Calculated properties

With TASK, we obtain for interstitial Ga near the interface of amorphous HfO2 on amorphous InGaZn4O7 (0.1 Å into the amorphous HfO2 from interface 2, bonded to 5 O at charge +3, bonded to 5 O at charge +1) (remark: one site in one model; a metastable level in HSE06; the same calculation in HSE06 missed its lab check) an ε(+2/+1) − E_VBM, a-InGaZn4O7 of 1.41 eV. Calculations on a V_O complex with 2 N replacing 2 neighboring O, near the a-Al2O3/a-InGaZn4O7 interface (0.1 Å deep in a-Al2O3, measured from interface 1) with TASK (remark: one site in one model; a metastable level in HSE06; the glass itself may hold the carrier; the defect moves or rebonds away from this site; includes a wider rearrangement of the stack; the same calculation in HSE06 missed its lab check) yield an ε(+1/0) − E_VBM, a-InGaZn4O7 of 0.65 eV.